Calculated properties

Task: estimate the r2SCAN result for substitutional Cl on Si sites at the (101) twin boundary of MnP-type NiSi (solute on the most highly compressed Si site, 1.01 nm² of boundary per solute atom) (remark: not checked against measurements).
Answer: E_seg relative to a substitutional site in bulk NiSi (negative if bound) -0.02 eV